DFT results

Calculations on Ag$_{4}$Zn in I4/m with r2SCAN yield an elastic shear modulus of 24.0 GPa, a Young's modulus of 67.0 GPa, a lateral contraction ratio ν of 0.39, a crystallographic density D$_{x}$ of 9.91 g/cm^3, a bulk modulus of 105 GPa and a universal elastic anisotropy index of 3.0.